At the HSE06 level, a Taᵢ center in bixbyite yttrium oxide shows a minimum Ta–O interatomic distance in charge state +5 of 1.97 Å, a minimum Ta–O interatomic distance in charge state +4 of 2.03 Å, a minimum Ta–O interatomic distance in charge state +3 of 2.12 Å, a minimum Ta–O interatomic distance in charge state +2 of 2.21 Å, a minimum Ta–O interatomic distance in charge state +1 of 2.24 Å and a minimum Ta–O interatomic distance in charge state 0 of 2.28 Å.

According to r2SCAN, a Taᵢ center in beta-gallium oxide has a minimum Ta–O interatomic distance in charge state +5 of 1.97 Å and a minimum Ta–O interatomic distance in charge state +3 of 1.91 Å.